According to r²SCAN+rVV10, wurtzite-structure ZnO with 25% of its cation sites occupied by Be (fully relaxed, single Zn$_{36}$Be$_{12}$O$_{48}$ SQS) (remark: not checked against measurements) has a clamped static relative permittivity perpendicular to the c axis of 8.55 and a static dielectric constant parallel to c at constant strain, ε$_{∥}$^S of 9.70.

According to r²SCAN, Mg and Ti co-doped wurtzite AlN (16.7% and 16.7% of cation sites, respectively) ((0001) film, -2% biaxial strain, one Al$_{32}$Mg$_{8}$Ti$_{8}$N$_{48}$ SQS) (remark: not checked against measurements) has a clamped static relative permittivity perpendicular to the c axis of 9.10 and a static dielectric constant parallel to c at constant strain, ε$_{∥}$^S of 10.92.

At the r²SCAN+rVV10 level, Na and Ga co-doped wurtzite ZnO (16.7% and 16.7% of cation sites, respectively) (fully relaxed, single Zn$_{32}$Na$_{8}$Ga$_{8}$O$_{48}$ SQS) (remark: not checked against measurements) shows a clamped static relative permittivity perpendicular to the c axis of 8.96 and a static dielectric constant parallel to c at constant strain, ε$_{∥}$^S of 9.32.

At the PBEsol level, Li and Ta co-doped wurtzite AlN (16.7% and 16.7% of cation sites, respectively) (fully relaxed, single Al$_{32}$Li$_{8}$Ta$_{8}$N$_{48}$ SQS) shows a clamped static relative permittivity perpendicular to the c axis of 11.03 and a static dielectric constant parallel to c at constant strain, ε$_{∥}$^S of 24.57.

According to HSE06, wurtzite-structure GaN with 25% of its cation sites occupied by Er (fully relaxed, single Ga$_{36}$Er$_{12}$N$_{48}$ SQS) (remark: not checked against measurements) has a clamped static relative permittivity perpendicular to the c axis of 10.36 and a static dielectric constant parallel to c at constant strain, ε$_{∥}$^S of 12.71.

According to LDA, wurtzite-structure Al$_{0.75}$Sc$_{0.25}$N with 16.7% of its cation sites occupied by Y ((0001) film, 0% biaxial strain, one Al$_{28}$Sc$_{12}$Y$_{8}$N$_{48}$ SQS) (remark: not checked against measurements) has a clamped static relative permittivity perpendicular to the c axis of 10.69 and a static dielectric constant parallel to c at constant strain, ε$_{∥}$^S of 15.21.

According to r²SCAN, wurtzite GaN with B on 4.17% of the cation sites ((0001) film at -3% biaxial strain, one quasi-random Ga46B2N48 cell) (remark: not checked against measurements) has a clamped static relative permittivity perpendicular to the c axis of 8.96 and a static dielectric constant parallel to c at constant strain, ε$_{∥}$^S of 10.47.

According to PBEsol, w-GaN with Mg at 6.25% of the metal sites and charge-balancing vacancies at 2.08% of the N sites (fully relaxed, single Ga$_{45}$Mg$_{3}$N$_{47}$ SQS) (remark: not checked against measurements) has a clamped static relative permittivity perpendicular to the c axis of 10.29 and a static dielectric constant parallel to c at constant strain, ε$_{∥}$^S of 11.54.

According to r²SCAN, Ca and Sn co-doped wurtzite AlN (8.33% and 8.33% of cation sites, respectively) (fully relaxed, single Al$_{40}$Ca$_{4}$Sn$_{4}$N$_{48}$ SQS) has a clamped static relative permittivity perpendicular to the c axis of 8.61 and a static dielectric constant parallel to c at constant strain, ε$_{∥}$^S of 10.37.

At the r²SCAN level, wurtzite Zn$_{0.67}$Mg$_{0.33}$O with tin substituted on 2.08% of cation sites and a compensating cation-vacancy concentration of 2.08% of cation sites (fully relaxed, single Zn$_{30}$Mg$_{16}$SnO$_{48}$ SQS) (remark: not checked against measurements) shows a clamped static relative permittivity perpendicular to the c axis of 7.51 and a static dielectric constant parallel to c at constant strain, ε$_{∥}$^S of 9.21.

According to HSE06, Be and Sn co-doped wurtzite AlN (16.7% and 16.7% of cation sites, respectively) (fully relaxed, single Al$_{32}$Be$_{8}$Sn$_{8}$N$_{48}$ SQS) has a clamped static relative permittivity perpendicular to the c axis of 9.29 and a static dielectric constant parallel to c at constant strain, ε$_{∥}$^S of 10.88.

At the HSE06 level, AlN in the wurtzite structure with 2.08% of its cations and 2.08% of its nitrogen atoms removed to form compensating vacancies (no external stress, supercell composition Al$_{47}$N$_{47}$) shows a clamped static relative permittivity perpendicular to the c axis of 7.74 and a static dielectric constant parallel to c at constant strain, ε$_{∥}$^S of 9.82.